Formula, Space group, Theory, Total magnetic moment per atom [μB per atom]
Pd₆Si, No. 63, r2SCAN, 0.0